Calculated properties

Y24Al7MoO48 [P1]; DFT-r2SCAN; volume per atom: 13.1 A^3/atom